C17H16N2 [P-1], hydrogen vacancy (V_H) by HSE => transition level above valence band (+1/0) 1.12 eV, transition level below conduction band (+1/0) 2.46 eV